Simulation summary

fluorinated α-Al2O3(0001), with 15.3 bridging F per nm², then modified (O replaced by 2 F: 4.4 per nm²), recoil ejection of AlF from the surface, kick along the outward normal to the group AlF as a whole with ligands that it shared with its neighbours, which has 5 Al-F and 1 F-Al bonds to the surface and whose Al lies 1.17 Å below the highest atom, 1.37 nm² cell at 0 K, one trajectory after a recoil of 10.09 eV, the departing fragment being the kicked atoms with any ligands that hung on them, less any that have broken away; r²SCAN molecular dynamics; Δz of the departing fragment at 8.42 fs 0.53 angstrom; Δz of the departing fragment at 18.11 fs 1.03 angstrom; Δz of the departing fragment at 28.96 fs 1.51 angstrom; Δz of the departing fragment at 44.21 fs 2.03 angstrom; Δz of the departing fragment at 62.19 fs 2.54 angstrom; Δz of the departing fragment at 80.76 fs 3.00 angstrom
originally bare monoclinic HfO2(-111) on which O has been replaced by 2 F at 5.3 per nm², recoil ejection of HfF4 from the surface, Hf at z_top − 1.86 Å (z_top = highest atom), HfF4 kicked as one unit along the outward normal with its shared ligands, bonded to the surface via 3 Hf-O, 1 Hf-F and 4 F-Hf, A = 1.31 nm², T = 0 K, 15.76 eV recoil, single trajectory, fragment = kicked atoms + ligands that went with them − any that came off; r²SCAN molecular dynamics (remark: may be off, as the trajectory didn't conserve energy well); Δz of the departing fragment at 153.32 fs 3.51 angstrom; Δz of the departing fragment at 189.13 fs 4.03 angstrom; Δz of the departing fragment at 228.13 fs 4.52 angstrom; Δz of the departing fragment at 272.27 fs 5.03 angstrom
initially bare Al(110), then modified (added Cl: 13.3 per nm²), recoil ejection of AlCl from the surface, kick along the outward normal to the group fragment of 1 Al and 1 Cl as a whole with ligands that it shared with its neighbours, which has 6 Al-Al and 1 Cl-Al bonds to the surface and whose Al lies 5.69 Å below the highest atom, 0.90 nm² cell at 0 K, one trajectory after a recoil of 6.039 eV, the departing fragment being the kicked atoms with any ligands that hung on them, less any that have broken away; r²SCAN molecular dynamics (remark: may be off, as the trajectory didn't conserve energy well); Δz of the departing fragment at 643.1 fs 6.52 angstrom; Δz of the departing fragment at 767.77 fs 7.01 angstrom; Δz of the departing fragment at 892.43 fs 7.50 angstrom; Δz of the departing fragment at 1013.2 fs 8.82 angstrom; Δz of the departing fragment at 1017.1 fs 8.85 angstrom; Δz of the departing fragment at 1032.68 fs 9.01 angstrom
Mo(110), with half a layer of O in threefold hollows (2×1), then modified (added F: 7.2 per nm²), recoil ejection of MoO from the surface, kick along the outward normal to the group MoO as a whole with ligands that it shared with its neighbours, which has 10 Mo-Mo, 1 Mo-F, 1 Mo-O and 2 O-Mo bonds to the surface and whose Mo lies 1.42 Å below the highest atom, 1.12 nm² cell at 0 K, one trajectory after a recoil of 15.35 eV, the departing fragment being the kicked atoms with any ligands that hung on them, less any that have broken away; r²SCAN molecular dynamics; Δz of the departing fragment at 106.93 fs 3.54 angstrom; Δz of the departing fragment at 135.6 fs 4.02 angstrom; Δz of the departing fragment at 167.26 fs 4.52 angstrom; Δz of the departing fragment at 206.31 fs 5.02 angstrom
reconstructed amorphous InGaZnO4 with OH, then OH replaced by Cl at 3.4 per nm², recoil ejection of Zn from the surface, kick along the outward normal to the Zn atom, which has 3 Zn-O and 1 Zn-Cl bonds to the surface and lies 1.79 Å below the highest atom, 1.16 nm² cell at 0 K, one trajectory after a recoil of 14.59 eV, the departing fragment being the kicked atoms with any ligands that hung on them, less any that have broken away; r²SCAN molecular dynamics (remark: a learned potential made the glass); Δz of the departing fragment at 66.41 fs 3.51 angstrom; Δz of the departing fragment at 81.41 fs 4.05 angstrom; Δz of the departing fragment at 96.41 fs 4.53 angstrom; Δz of the departing fragment at 114.41 fs 5.03 angstrom; Δz of the departing fragment at 135.41 fs 5.51 angstrom; Δz of the departing fragment at 165.41 fs 6.01 angstrom
Si0.5Ge0.5(100)-(2×1), with one H on each dimer atom, then modified (added O: 3.3 per nm²), recoil ejection of SiO2 from the surface, kick along the outward normal to the group SiO2 as a whole with ligands that it shared with its neighbours, which has 1 Si-Ge, 1 Si-O and 2 O-Si bonds to the surface and whose Si lies 2.69 Å below the highest atom, 1.22 nm² cell at 0 K, one trajectory after a recoil of 16.15 eV, the departing fragment being the kicked atoms with any ligands that hung on them, less any that have broken away; r²SCAN molecular dynamics; Δz of the departing fragment at 83.02 fs 3.51 angstrom; Δz of the departing fragment at 100.85 fs 4.00 angstrom; Δz of the departing fragment at 123.35 fs 4.52 angstrom; Δz of the departing fragment at 157.85 fs 5.01 angstrom